Simulation summary

Crystal, Space group, Method, Calculated max. energy gap near E_F [eV], Calculated energy gap between occupied and unoccupied states [eV], observed
chalcopyrite CuInSe2, "I-42d, no. 122", HISS, 1.378, 1.378, "band gap = 1.0 eV (chalcopyrite, direct)"